WMoN2 in Pmm2, C substituting for N (next to 2 Mo and 4 W), 1 in 16 | GGA-PBEsol | D(E) averaged from about 0.4 eV below to about 0.4 eV above E<sub>F</sub> 0.501 states/eV per atom
Zn<sub>2</sub>SeS in No. 115 | GW (G0W0@PBE) | calculated E<sub>gap</sub> 2.62 eV
RbCsClBr in No. 99 | GGA-PBEsol | mean high-frequency relative permittivity 2.995
PbAlGaO4 in Cc | SevenNet-l3i5 (machine-learned potential) | formation energy -2.08 eV per atom
GeSiP2 in Cm, sheet, 3 layers | PBEsol+D3 (remark: doubtful) | ionization potential 4.85 eV
CaCu5-type Cu<sub>5</sub>La | LDA | V/N 14.9 Å³/atom
wurtzite MgS in P63mc, (10-10) surface, 7.0 Å film | LDA | γ<sub>surf</sub> 0.65 J/m2
GeBiSbTe4 in R3m, no. 160, Sb_{i} (q = 0) defect, supercell size: 28 atoms, reference: pure elements | PET-MAD-S 1.6 (machine-learned potential) (remark: doubtful: it includes the strain energy of another functional's geometry) | formation energy 2.12 eV